DFT results

Crystal & Symmetry & Functional & Bulk modulus B$_0$ [GPa] \\
\hline
Mo1 P2 Ti2 & P4/mbm & DFT-HSE06 & 196 \\